Calculated properties

1. tetragonal Pd₄S (tetrapalladium sulfide) [P-42₁c, #114]: r2SCAN meta-GGA median phonon energy weighted by contribution to the resistivity at 77 K 11 meV
2. Ti4N3 [R-3m]: r2SCAN meta-GGA median phonon energy weighted by contribution to the resistivity at 77 K 27 meV
3. rhombohedral GeSbTe₃ [R3m, #160]: r2SCAN meta-GGA median phonon energy weighted by contribution to the resistivity at 77 K 6.8 meV
4. tetragonal ZnCu₂Ni [P4/mmm, #123]: r2SCAN meta-GGA median phonon energy weighted by contribution to the resistivity at 77 K 16 meV
5. cubic InAuZr₆ [Pm-3, #200]: r2SCAN meta-GGA median phonon energy weighted by contribution to the resistivity at 77 K 14 meV
6. orthorhombic V₃CP [Cmcm, #63]: r2SCAN meta-GGA median phonon energy weighted by contribution to the resistivity at 77 K 22 meV
7. rhombohedral AlMg₁₆Ba₂ [R3m, #160]: r2SCAN meta-GGA median phonon energy weighted by contribution to the resistivity at 77 K 14 meV
8. hexagonal NiLaP [P6₃/mmc, #194]: r2SCAN meta-GGA median phonon energy weighted by contribution to the resistivity at 77 K 14 meV
9. tetragonal HfSiSe (hafnium silicon selenide) [P4/nmm, #129]: r2SCAN meta-GGA median phonon energy weighted by contribution to the resistivity at 77 K 13 meV
10. cubic Ni₆La₆P₁₇ [I-43m, #217]: r2SCAN meta-GGA median phonon energy weighted by contribution to the resistivity at 77 K 14 meV
11. cubic ordered Hf₀.₅Zr₀.₅Al₂ [F-43m, #216]: PBEsol + spin-orbit coupling median phonon energy weighted by contribution to the resistivity at 77 K 17 meV
12. Ta4CuGe [I422]: PBEsol + spin-orbit coupling median phonon energy weighted by contribution to the resistivity at 77 K 13 meV
13. orthorhombic CuSr₂Ge₃ [Fmmm, #69]: r2SCAN meta-GGA median phonon energy weighted by contribution to the resistivity at 77 K 12 meV
14. tetragonal Nb₃Te₂ [I4/mmm, #139]: r2SCAN meta-GGA median phonon energy weighted by contribution to the resistivity at 77 K 13 meV
15. orthorhombic Zr₄C₃O [Cmmm, #65]: r2SCAN meta-GGA median phonon energy weighted by contribution to the resistivity at 77 K 22 meV
16. orthorhombic Sn₂IrCa [Cmcm, #63]: r2SCAN meta-GGA median phonon energy weighted by contribution to the resistivity at 77 K 12 meV
17. Ti3SiC [Cmcm]: r2SCAN meta-GGA median phonon energy weighted by contribution to the resistivity at 77 K 24 meV
18. trigonal RhGe₄ [P3₁21, #152]: r2SCAN meta-GGA median phonon energy weighted by contribution to the resistivity at 77 K 12 meV
19. hexagonal Mg2Ni [P6222]: r2SCAN meta-GGA median phonon energy weighted by contribution to the resistivity at 77 K 12 meV
20. LaMgAg [P-62m]: r2SCAN meta-GGA median phonon energy weighted by contribution to the resistivity at 77 K 7.6 meV
21. hexagonal Zn₃Pt₂NiY₃ [P-62m, #189]: PBEsol + spin-orbit coupling median phonon energy weighted by contribution to the resistivity at 77 K 11 meV
22. tetragonal Pd₃RuSc₄ [P4/mmm, #123]: r2SCAN meta-GGA median phonon energy weighted by contribution to the resistivity at 77 K 9.1 meV
23. monoclinic NbB₃ [C2/c, #15]: GGA-PBEsol median phonon energy weighted by contribution to the resistivity at 77 K 26 meV
24. cubic HfGe [Fm-3m, #225]: PBEsol + spin-orbit coupling median phonon energy weighted by contribution to the resistivity at 77 K 8.3 meV